| formula | system | functional | μ_tot [D] |
|---|---|---|---|
| gaseous PbF3 | name: lead trifluoride | ωB97M-V without VV10//ωB97X-D3(BJ) | 3.52 |